Formula & Case & Functional & Remark & Thermodynamic threshold (T = 0 K) [eV] \\
\hline
gas-phase dissociative electron attachment e⁻ + Si(allyl)Cl3 → Si(allyl)Cl2⁻ + Cl & - & ωB97M-V//ωB97X-D3(BJ) & not checked against measurements & 2.39 \\
gas-phase dissociative ionization e⁻ + Zr(vinyl)(NMe2)3 → Zr(NMe2)3 + C2H3⁺ + 2 e⁻ & - & ωB97M-V//ωB97X-D3(BJ) & not checked against measurements & 12.06 \\
gas-phase dissociative electron attachment e⁻ + PtCl2(PMe3) → PtCl2⁻ + PMe3 & - & PBE0-D3(BJ)//ωB97X-D3(BJ) & not checked against measurements & -0.33 \\
the gas-phase dissociative electron attachment e⁻ + SiCl2(NMe2)2 → SiCl(NMe2)2 + Cl⁻ & - & CCSD(T)//ωB97X-D3(BJ) & not checked against measurements & 1.41 \\
gas-phase ion-pair formation e⁻ + MgCp(NEt2) → Mg(NEt2)⁺ (rearranged) + Cp⁻ + e⁻ & - & B2GP-PLYP-D3(BJ)//ωB97X-D3(BJ) & not checked against measurements & 8.38 \\
gas-phase ion-pair formation e⁻ + CoCp(C2Me2)(CO) → Co(C2Me2)(CO)⁺ + Cp⁻ + e⁻ & C2Me2: 2-butyne & ωB97M-V//ωB97X-D3(BJ) & not checked against measurements & 7.09 \\
the gas-phase dissociative ionization e⁻ + Ru(NMe2) → Ru + NMe2⁺ (rearranged) + 2 e⁻ & - & PBE0-D3(BJ)//ωB97X-D3(BJ) & not checked against measurements; an atom's spin-orbit lowering may be too small & 8.08 \\
gas-phase dissociative ionization e⁻ + TePhCl → TePh⁺ + Cl + 2 e⁻ & - & PBE0-D3(BJ)//ωB97X-D3(BJ) & not checked against measurements & 10.44 \\
the gas-phase dissociative ionization e⁻ + LaH(OEt)2 → LaH(OEt) + OEt⁺ (rearranged) + 2 e⁻ & - & B2GP-PLYP-D3(BJ)//ωB97X-D3(BJ) & not checked against measurements & 11.08 \\
the gas-phase dissociative electron attachment e⁻ + Hf(OMe)4(PMe3) → Hf(OMe)3(PMe3)⁻ (as loosely held pieces) + OCH3 & - & PBE0-D3(BJ)//ωB97X-D3(BJ) & not checked against measurements & 4.82 \\
gas-phase dissociative ionization e⁻ + MnCp(CO)(OH2) → MnCp(CO) + H2O⁺ + 2 e⁻ & - & PBE0-D3(BJ)//ωB97X-D3(BJ) & not checked against measurements; a ground state's spin is unsure & 12.64 \\
gas-phase dissociative electron attachment e⁻ + MgCp2(OH2) → MgCp2⁻ + H2O & - & B2GP-PLYP-D3(BJ)//ωB97X-D3(BJ) & not checked against measurements & 0.56 \\
the gas-phase dissociative ionization e⁻ + triaz → CH3CHNNNCH(CH3)2 + CH3⁺ + 2 e⁻ & parent molecule: the neutral radical of the 1,3-diisopropyltriazenido ligand & CCSD(T)//ωB97X-D3(BJ) & not checked against measurements & 10.90 \\
gas-phase ion-pair formation e⁻ + InMe2(iPr-amd) → InMe(iPr-amd)⁺ + CH3⁻ + e⁻ & iPr-amd: N,N'-diisopropylacetamidinato & PBE0-D3(BJ)//ωB97X-D3(BJ) & not checked against measurements & 8.03 \\
gas-phase dissociative ionization e⁻ + Ge(SMe)4 → Ge(SMe)3 + SMe⁺ (rearranged) + 2 e⁻ & - & B2GP-PLYP-D3(BJ)//ωB97X-D3(BJ) & not checked against measurements & 11.04 \\
gas-phase dissociative ionization e⁻ + Sb(tBu)Cl2 → Sb(tBu)Cl⁺ + Cl + 2 e⁻ & - & ωB97M-V//ωB97X-D3(BJ) & not checked against measurements & 11.11 \\
gas-phase dissociative ionization e⁻ + SbH(iPr)2 → Sb(iPr)2 + H⁺ + 2 e⁻ & - & B2GP-PLYP-D3(BJ)//ωB97X-D3(BJ) & not checked against measurements & 16.32 \\
gas-phase dissociative electron attachment e⁻ + Co(CO)(NO)(thf) → Co(CO)(thf)⁻ (as loosely held pieces) + NO & thf: tetrahydrofuran & r2SCAN-D4//ωB97X-D3(BJ) & not checked against measurements; the double hybrid and the other functionals disagree & 2.51 \\
gas-phase dissociative ionization e⁻ + SnF(hmds) → Sn(hmds) + F⁺ + 2 e⁻ & hmds: bis(trimethylsilyl)amido & ωB97M-V//ωB97X-D3(BJ) & not checked against measurements & 22.71 \\
gas-phase loss of neutral bis(trimethylsilyl)amido from TiCl3(hmds) on electron-impact ionization, giving TiCl3⁺ and 2 e⁻ & hmds: bis(trimethylsilyl)amido & B2GP-PLYP-D3(BJ)//ωB97X-D3(BJ) & not checked against measurements & 12.93 \\
gas-phase dissociative electron attachment e⁻ + SiMe2Ph → SiMe2 + Ph⁻ & - & CCSD(T)//ωB97X-D3(BJ) & not checked against measurements & 2.08 \\
gas-phase ion-pair formation e⁻ + LaCl3(OMe2) → LaCl2(OMe2)⁺ + Cl⁻ + e⁻ & - & CCSD(T)//ωB97X-D3(BJ) & not checked against measurements & 7.06 \\
gas-phase dissociative ionization e⁻ + Ta(NtBu)(NH2) → Ta(NtBu) + NH2⁺ + 2 e⁻ & - & CCSD(T)//ωB97X-D3(BJ) & not checked against measurements; spin-contaminated & 15.22 \\
gas-phase dissociative ionization e⁻ + Cr(CO)4(PMe3) → Cr(CO)3(PMe3)⁺ + CO + 2 e⁻ & - & ωB97M-V//ωB97X-D3(BJ) & not checked against measurements; far from the other functionals; a ground state's spin is unsure & 7.04 \\